Calculated properties

[CCSD(T)//ωB97X-D3(BJ)] gaseous VO(NH2)2, name: diamidooxovanadium (remark: not checked against measurements): vertical electron affinity = 0.36 eV, adiabatic electron affinity = 0.71 eV, anion vertical detachment energy = 1.42 eV